1. GeSb₂STe₃ (R3m): DFT-LDA single-crystal elastic constant C44 38.69 GPa, Poisson's ratio (Hill) 0.244
2. K2NiO2 (I4/mmm): DFT (PBE) single-crystal elastic constant C44 11.60 GPa, highest spin magnetic moment among all atomic sites 1.186 Bohr magnetons, Poisson's ratio (Hill) 0.276, longitudinal wave speed cL in a polycrystal 4.165 km s⁻¹, transverse elastic wave velocity in the polycrystal 2.318 km s⁻¹, Debye temperature from elastic constants 280.1 K
3. ordered In₁.₅Al₁.₅N₂P (P3m1): MACE-MPA-0 (machine-learned potential) single-crystal elastic constant C44 43.99 GPa, Poisson's ratio (Hill) 0.315, HV (empirical estimate) 6.934 GPa
4. Ni6TlAlN2 (P4/mmm): PET-OMat-S (machine-learned potential) single-crystal elastic constant C44 32.59 GPa